Calculated properties

## Fe3Pd5 (Cmmm)
r2SCAN meta-GGA results
mean atomic volume: 14 Å^3/atom

## BeSn2N2 (Pmc21)
r²SCAN+rVV10 results
ρ: 6.02 g cm⁻³
energy above the convex hull of competing phases: 222 meV atom⁻¹
cohesive energy (E_coh): 4.29 eV/atom
density of states at the Fermi level: 0.22 per eV per atom

## Ca2SnI3 (P3m1)
r²SCAN+rVV10 results
shear elastic modulus: 10 GPa
E: 25 GPa

## LaYCrO6 (P4/nmm)
r2SCAN meta-GGA results
total magnetic moment per atom: 0.0 μB/atom

## YNbO3 (Pbcm)
r2SCAN meta-GGA results
mean atomic volume: 13 Å^3/atom

## Cr2OsC (R-3m)
r2SCAN meta-GGA results
total magnetic moment per atom: 0.0 μB/atom

## BiNbSbSe6 (P-1)
r²SCAN+rVV10 results
total magnetic moment per atom: 0.0 μB/atom

## zirconium nitride (ZrN) (P63/mmc), (20-21) face
DFT (PBEsol) results
E_surf: 1.8 J/m²

## TiP3N6 (P21212)
r²SCAN+rVV10 results
calculated electronic band gap: 0.9 eV

## Mg9V16O25 (C2/m), (100) face
r²SCAN+U results
IP: 2.0 eV

## L21 ScAu2In
r2SCAN meta-GGA results
incompressibility: 117 GPa

## Bi2Ge2S5 (P21/m)
r²SCAN+rVV10 results
remark: without spin-orbit coupling
calculated electronic band gap: 0.2 eV

## Tb2OI2 (R-3m)
rev-vdW-DF2 results
remark: 4f moments left out
total magnetic moment per area of an isolated single layer: 0 μB per nm²

## Hg15Ni13O28 (P-3)
r2SCAN meta-GGA results
maximum on-site magnetic moment: 1.62 μ_B
saturation magnetization: 0.00 T
min(E_non-FM) − E_FM: -36 meV per magnetic atom

## HfSb (P213), (110) face
DFT (PBEsol) results
E_surf: 1.4 J/m²

## NbWFe4 (P63mc), (10-12) face
DFT (PBEsol) results
E_surf: 3.5 J/m²

## Ni2FeGaMo2O8 (Pmma)
r²SCAN+U results
stabilisation energy of spiral magnetic order with respect to the lowest-energy collinear order: 4.2 meV per magnetic atom

## TiCr2Ir3 (C2/m)
r2SCAN meta-GGA results
ΔE_f: -0.5 eV/atom

## Hg5Ni3O8 (R-3m)
r2SCAN meta-GGA results
shear elastic modulus: 20 GPa
E: 57 GPa

## Mg2Ti2Se5 (C2/m)
r²SCAN+rVV10 results
maximum on-site magnetic moment: 0.57 μ_B
saturation magnetization: 0.00 T
magnitude of the spin polarisation of the Fermi-level density of states: 6 %

## TiMo2Fe2Ru4Zn2Sb (I4/mmm), double counting: fixed, bands: pbesol, kelvin: 600
PBEsol+DMFT at 600 K with a fixed double counting, paramagnetic results
E_g (DMFT, paramagnetic): 0.0 eV
ratio of the DMFT effective mass to the band mass: 1.65
Sommerfeld coefficient γ per formula unit from DMFT: 25.9 mJ/(mol K²)
largest long-lived local moment along one axis in paramagnetic DMFT: 0.56 μ_B
largest equal-time local moment along one axis in DMFT: 1.86 μ_B

## Be2Al6O11 (P21)
r2SCAN meta-GGA results
ρ: 3.67 g cm⁻³
energy above the convex hull of competing phases: 52 meV atom⁻¹
cohesive energy (E_coh): 6.38 eV/atom

## Ac3MgAgAs4 (R3m)
r²SCAN+rVV10 results
mean atomic volume: 29 Å^3/atom

## Au5BO4 (P1)
r2SCAN meta-GGA results
mean atomic volume: 15 Å^3/atom